crystal; method; formation energy [eV/atom]; experiment
C40 tungsten disilicide; PBEsol; -0.38; WSi2 (I4/mmm): formation enthalpy = -93.5 kJ/mol (298 K)